DFT results

Task: estimate the r2SCAN result for a Zn atom (bonded to 4 O; 3.71 Å from the defect) at interstitial H (charge +1; as a hydroxyl; nearest metals Zn at 2.4 Å, Zn at 2.4 Å, Zn at 2.5 Å, Zn at 2.6 Å and In at 2.8 Å) in amorphous In-Zn mixed oxide with a molar In-to-Zn ratio of 1:2 (remark: such values missed their lab check; a learned potential made the glass).
Answer: quadrupole coupling C_Q of ⁶⁷Zn -16.8 MHz and field-gradient asymmetry η 0.79

Task: estimate the r2SCAN result for a Zn atom (bonded to 4 O; 2.93 Å from the defect) at an O vacancy (charge +2; the missing O was bonded to 2 In and 2 Zn; nearest metals Zn at 2.3 Å, Zn at 2.4 Å, In at 2.5 Å, In at 2.6 Å and Zn at 2.9 Å) in amorphous In-Zn mixed oxide with a molar In-to-Zn ratio of 1:3 (remark: such values missed their lab check; a learned potential made the glass; the sign means little, as η is near 1).
Answer: quadrupole coupling C_Q of ⁶⁷Zn -19.5 MHz and field-gradient asymmetry η 0.94

Q: What does r2SCAN give for a Zn atom (bonded to 4 O; 3.35 Å from the defect) at an O vacancy holding two H (charge +2; as one H on metal and a hydroxyl; the missing O was bonded to 2 In and 2 Zn; nearest metals Zn at 1.8 Å, In at 2.4 Å, In at 2.4 Å, Zn at 2.8 Å and Zn at 3.6 Å) in amorphous In-Zn mixed oxide with a molar In-to-Zn ratio of 1:5 (remark: such values missed their lab check; a learned potential made the glass)?
A: The quadrupole coupling C_Q of ⁶⁷Zn is -21.8 MHz and the field-gradient asymmetry η is 0.25.

Task: estimate the r2SCAN result for a Zn atom (bonded to 4 O; 3.35 Å from the defect) at an O vacancy (charge 0; the missing O was bonded to 1 Ga and 3 Zn; nearest metals Zn at 1.5 Å, Ga at 1.7 Å, Zn at 2.2 Å, Zn at 2.2 Å and Zn at 3.3 Å) in amorphous Ga-Zn mixed oxide with a molar Ga-to-Zn ratio of 1:2 (remark: such values missed their lab check; a learned potential made the glass).
Answer: quadrupole coupling C_Q of ⁶⁷Zn -19.5 MHz and field-gradient asymmetry η 0.77

Q: What does LAK on r2SCAN geometries give for a Zn atom (bonded to 4 O; 3.09 Å from the defect) at an O vacancy holding one H (charge -1; as H on metal; the missing O was bonded to 4 Zn; nearest metals Zn at 1.6 Å, Zn at 1.8 Å, Zn at 2.1 Å, Zn at 2.3 Å and Zn at 3.1 Å) in amorphous Ga-Zn mixed oxide with a molar Ga-to-Zn ratio of 1:5 (remark: such values missed their lab check; a learned potential made the glass; it may ionize in a larger cell; metals trap two of the electrons, and in HSE06 such forms are almost never as stable as charge +1)?
A: The quadrupole coupling C_Q of ⁶⁷Zn is -20.0 MHz.

Q: What does r2SCAN with semicore states give for a Zn atom (bonded to 4 O at 1.89 to 2.01 Å) in In-Ga-Zn oxide (amorphous, 1:3:6 metal atomic ratio) (undefected host, quenched structure no. 7) (remark: such values missed their lab check; a learned potential made the glass)?
A: The quadrupole coupling C_Q of ⁶⁷Zn is 18.7 MHz.